Computed values

1. CuAl3 (space group C2/m), (010) surface, 5.6 Å film: PET-OMAD-S (machine-learned potential) γ_surf 1.13 J/m²